First-principles data

| Formula | Case | Method | Remark | Initial-state O 1s binding-energy shift (relative to its element's mean in the defect-free film) [eV] | Initial-state O 1s binding-energy shift (relative to the same atom without the defect) [eV] |
|---|---|---|---|---|---|
| low-density a-InGaZnO4 (ρ = 5.53 g/cm³) | O atom (bonded to 2 Ga and 1 Zn; 2.96 Å from the defect) at interstitial H (charge +1; as a hydroxyl; nearest metals Zn at 2.3 Å, Ga at 2.4 Å, Zn at 2.8 Å, Zn at 2.9 Å and Zn at 3.1 Å) | r²SCAN | not checked against measurements; a learned potential made the glass; without the cell's charged background, about 0.2 eV higher per unit of positive charge; with the core hole its sign may differ | 0.41 | 0.03 |